Calculated properties

Formula	Symmetry	Theory	Result
ZnFe4GaO8	R3m	r2SCAN+U	atomic volume 10.7 A^3/atom
TcW$_4$ (01$\bar{1}$5)	R$\bar{3}$m, No. 166	r²SCAN	work function Φ 4.86 eV
SrCaWO5	P212121	r²SCAN	net spin moment 0.00 μ_B/atom
Cr$_2$CAs	P6$_3$/mmc, No. 194	r²SCAN	atomic volume 11.9 A^3/atom